Crystal  Theory  Remark  Bulk ε∞,zz of the film material (z along the film normal)
film of cubic SiC2N4(111) (distorted by relaxation) on hexagonal Ru(0001)  r2SCAN+rVV10  this method missed its lab check  2.49